single Al adatom at an A-type step on Al(111) with Mn in every other edge site
functional: PBEsol
remark: the same calculation in r2SCAN+rVV10 missed its lab check on barriers; the adatom is partly embedded, or the surface buckles under it; the added element's arrangement is assumed
edge-diffusion activation barrier at the lower step edge (hop mechanism): 0.741 eV

a single Mo adatom at a B step (with a triangular microfacet) of Cu(111)
functional: RPBE
remark: the same calculation in r2SCAN+rVV10 missed its lab check on barriers; the adatom is metastable, as it's lower once it enters or rearranges the surface
edge-diffusion activation barrier at the lower step edge (hop mechanism): 0.209 eV
activation energy for hopping down over the step edge, starting at the upper edge: 0.531 eV
saddle-point energy for hopping down the step relative to the terrace-diffusion saddle point: 0.515 eV
push-out barrier for step descent, from the upper edge: 0.097 eV
EES (exchange), descent saddle relative to terrace saddle: 0.080 eV

single adatom of Ru at a step of type A (square microfacet) on Ru(0001), its edge row having Ag in every third site
functional: r2SCAN+rVV10
remark: this method missed its lab check on barriers; the adatom is metastable, as it's lower once it enters or rearranges the surface; the slab's magnetism may be an artefact; the added element's arrangement is assumed
edge-diffusion activation barrier at the lower step edge (hop mechanism): 1.389 eV

single Mo atom adsorbed at a close-packed step of Ta(110)
functional: r2SCAN+rVV10
remark: this method missed its lab check on barriers; the slab's magnetism may be an artefact
edge-diffusion activation barrier at the lower step edge (hop mechanism): 0.534 eV
saddle-point energy for hopping down the step relative to the terrace-diffusion saddle point: 1.400 eV
EES (exchange), descent saddle relative to terrace saddle: -0.418 eV